BeAlTiO3(BO3) (R3) / r2SCAN+U / bulk modulus K 213 GPa
Cs2NaPt3IrTe6 (R-3m) / r2SCAN+rVV10 / bulk modulus K 36 GPa
Ca2Y6BiSe7 (Fm-3m) / r2SCAN / bulk modulus K 71 GPa
NaPd3Hg4Tl (P6/mmm) / r2SCAN / bulk modulus K 67 GPa
Tc2Os3C (P-3m1) / r2SCAN / bulk modulus K 399 GPa
YScGaSbO7 (Ima2) / r2SCAN / bulk modulus K 159 GPa
Ca2V2O7 (P-1) / r2SCAN+U / bulk modulus K 48 GPa
Pt5InBi (P4/mmm) / r2SCAN / bulk modulus K 170 GPa
Si2Se3 (C2) / r2SCAN / bulk modulus K 14 GPa
BiAuO2 (P2_1/m) / r2SCAN / bulk modulus K 62 GPa
Mn2Ge (P4/nmm) / r2SCAN / bulk modulus K 100 GPa
Tl5SrTiVS8 (P2_1) / r2SCAN+rVV10 / bulk modulus K 25 GPa
Cs4Al2O4(O2) (P-1) / r2SCAN / bulk modulus K 28 GPa
LiNbO3-type ZnSnO3 / r2SCAN / bulk modulus K 195 GPa
Nb3VO5 (P-1) / r2SCAN+U / bulk modulus K 104 GPa
CuCmO2 (P6_3/mmc) / r2SCAN+U / bulk modulus K 115 GPa